Calculated properties

- Hf2Zr3TaN6 (hafnium zirconium tantalum nitride) (P3m1, #156), under biaxial strain of -3% in the (0001) plane: SevenNet-l3i5 (machine-learned potential) volume per atom 11.3 Å³/atom
- Co2IrAg (Pmm2): PBEsol volume per atom 13.2 Å³/atom